Q: What does LDA give for a neutral H interstitial in Zn2STe (space group Cm) (36-atom cell, from the pure elements) (remark: doubtful: it includes the strain energy of another functional's geometry)?
A: The ΔEf is 1.3 eV.

Q: What does r2SCAN give for a neutral silver vacancy (V_{Ag}) in Ag2RuZn5 (space group Fmmm, No. 69) (vs. pure elements, 32 atoms/cell)?
A: The ΔEf is 0.4 eV.

Q: What does HSE06 give for a neutral calcium vacancy (V_{Ca}) (site 3 of 6) in Ca3SrZn (space group Cm, No. 8) (vs. pure elements, 30 atoms/cell) (remark: doubtful: it includes the strain energy of another functional's geometry)?
A: The ΔEf is 1.0 eV.

Q: What does WC give for a neutral calcium vacancy (V_{Ca}) in CaNi2O8P2 (space group R-3, No. 148) (vs. pure elements, 52 atoms/cell) (remark: doubtful: it includes the strain energy of another functional's geometry)?
A: The ΔEf is 8.1 eV.

Q: What does PBEsol give for a neutral Al vacancy in Fe2GaAl (space group P4/mmm) (32-atom cell, from the pure elements)?
A: The ΔEf is 2.6 eV.

Q: What does LDA give for a neutral Ni-on-In antisite in LiZrNiIn (space group F-43m) (32-atom cell, from the pure elements) (remark: doubtful: it includes the strain energy of another functional's geometry)?
A: The ΔEf is 3.0 eV.

Q: What does PET-MAD-S 1.6 (machine-learned potential) give for neutral calcium on the silicon site (Ca_{Si}) (site 2 of 3) in Ca2Pt3RuSi4 (space group P-4m2, No. 115) (vs. pure elements, 40 atoms/cell)?
A: The ΔEf is 0.6 eV.

Task: estimate the LDA result for neutral interstitial oxygen (O_{i}) in Al4Ga4NP7 (space group Cm, No. 8) (vs. pure elements, 32 atoms/cell) (remark: doubtful: it includes the strain energy of another functional's geometry).
Answer: ΔEf -2.6 eV

Task: estimate the AM05 result for neutral interstitial copper (Cu_{i}) in Br2ClHK4 (space group P2/m, No. 10) (vs. pure elements, 32 atoms/cell) (remark: doubtful: it includes the strain energy of another functional's geometry).
Answer: ΔEf 2.7 eV

Q: What does PBEsol give for a neutral oxygen interstitial (O_{i}) in Ag3MnO8P2 (space group P-1, No. 2) (vs. pure elements, 42 atoms/cell)?
A: The ΔEf is 1.8 eV.

Task: estimate the HSE06 result for a neutral gallium vacancy (V_{Ga}) in CGa2Ru2Y (space group P4/mmm, No. 123) (vs. pure elements, 24 atoms/cell) (remark: doubtful: it includes the strain energy of another functional's geometry).
Answer: ΔEf 1.4 eV

Q: What does OFR2 give for neutral palladium on the gold site (Pd_{Au}) in Au2Pd9Zn (space group P4/mmm, No. 123) (vs. pure elements, 24 atoms/cell) (remark: doubtful: it includes the strain energy of another functional's geometry)?
A: The ΔEf is 0.2 eV.

Q: What does PET-MAD-S 1.6 (machine-learned potential) give for neutral germanium on the lead site (Ge_{Pb}) in Ag2GePbS4 (space group Ama2, No. 40) (vs. pure elements, 32 atoms/cell)?
A: The ΔEf is 1.3 eV.

Q: What does PET-OMAD-S (machine-learned potential) give for a neutral tantalum vacancy (Vac_{Ta}) (15-fold site) in Ta4V3 (space group P6/mmm, No. 191) (V-rich environment, 28 atoms per supercell)?
A: The ΔEf is 3.9 eV.

Q: What does PBEsol give for a neutral Y vacancy in MgLa2Y (space group C2/m) (32-atom cell, from the pure elements)?
A: The ΔEf is 1.6 eV.

Task: estimate the PET-MAD-S 1.6 (machine-learned potential) result for a neutral boron vacancy (V_{B}) (site 1 of 2) in Al3As5B2 (space group R3m, No. 160) (vs. pure elements, 70 atoms/cell) (remark: doubtful: the cells may differ in a second way, such as a distortion that only some of them made, so their differences needn't come from the stated change).
Answer: ΔEf 1.5 eV

Q: What does MACE-MPA-0 (machine-learned potential) give for a neutral Rh vacancy (site 3 of 3) in Rh5PtAl6 (space group Cmmm) (36-atom cell, from the pure elements)?
A: The ΔEf is 1.9 eV.

Task: estimate the MS-B86bl result for a neutral oxygen vacancy (V_{O}) (site 2 of 4) in Cu2H2NaO10Se2 (space group C2/m, No. 12) (vs. pure elements, 34 atoms/cell) (remark: doubtful: it includes the strain energy of another functional's geometry).
Answer: ΔEf -0.4 eV

Task: estimate the LDA result for a neutral yttrium vacancy (V_{Y}) in InN3ScY (space group P2/m, No. 10) (vs. pure elements, 24 atoms/cell) (remark: doubtful: it includes the strain energy of another functional's geometry).
Answer: ΔEf 9.9 eV

Q: What does N12 give for neutral gallium on the indium site (Ga_{In}) (site 7 of 7) in GaIn7S2Se6 (space group P3m1, No. 156) (vs. pure elements, 48 atoms/cell) (remark: doubtful: it includes the strain energy of another functional's geometry)?
A: The ΔEf is -0.3 eV.

Task: estimate the HSE06 result for a neutral lanthanum vacancy (V_{La}) in LaRuSn (space group C2/m, No. 12) (vs. pure elements, 36 atoms/cell) (remark: doubtful: it includes the strain energy of another functional's geometry).
Answer: ΔEf 4.8 eV

Q: What does r²SCAN+D3(BJ)-ATM give for a neutral zinc vacancy (V_{Zn}) in Pd6WZn (space group P4/mmm, No. 123) (vs. pure elements, 32 atoms/cell)?
A: The ΔEf is 2.2 eV.

Q: What does PET-OMAD-S (machine-learned potential) give for a neutral ruthenium vacancy (V_{Ru}) (site 1 of 11) in RhRu15 (space group Amm2, No. 38) (Ru-rich environment, 48 atoms per supercell)?
A: The ΔEf is 2.6 eV.

Task: estimate the OFR2 result for a neutral selenium vacancy (V_{Se}) in S3Sc4Se (space group Pm-3m, No. 221) (vs. pure elements, 32 atoms/cell) (remark: doubtful: it includes the strain energy of another functional's geometry).
Answer: ΔEf 3.4 eV